{"formula": "NpPbK2Se4", "sg": "P2/m, no. 10", "xc": "r²SCAN+rVV10 shifted to the HSE06 gap", "computed energy difference ΔE (absorption onset minus band gap) [eV]": 0.19, "direct absorption onset at α = 10 μm⁻¹ [eV]": 2.24, "absorption coefficient at 589 nm from direct transitions [per μm]": 1.5, "ideal solar conversion efficiency of a 0.5 micron thick PV cell without phonon-assisted absorption [%]": 25.2}
{"formula": "PdTeO4", "sg": "Pbcn", "xc": "r²SCAN shifted to the HSE06 gap", "computed energy difference ΔE (absorption onset minus band gap) [eV]": 0.04, "direct absorption onset at α = 10 μm⁻¹ [eV]": 1.62, "absorption coefficient at 589 nm from direct transitions [per μm]": 38, "ideal solar conversion efficiency of a 0.5 micron thick PV cell without phonon-assisted absorption [%]": 31.3}
{"formula": "Tl2CdNpS4", "sg": "P2/m", "xc": "r²SCAN+rVV10 shifted to the HSE06 gap", "computed energy difference ΔE (absorption onset minus band gap) [eV]": 0.26, "direct absorption onset at α = 10 μm⁻¹ [eV]": 2.88, "absorption coefficient at 589 nm from direct transitions [per μm]": 3.1, "ideal solar conversion efficiency of a 0.5 micron thick PV cell without phonon-assisted absorption [%]": 20.0}
{"formula": "Cd2CaRb2Te4", "sg": "C2/m, no. 12", "xc": "r²SCAN+rVV10 shifted to the HSE06 gap", "computed energy difference ΔE (absorption onset minus band gap) [eV]": 0.17, "direct absorption onset at α = 10 μm⁻¹ [eV]": 3.43, "absorption coefficient at 589 nm from direct transitions [per μm]": 0.00, "ideal solar conversion efficiency of a 0.5 micron thick PV cell without phonon-assisted absorption [%]": 15.3}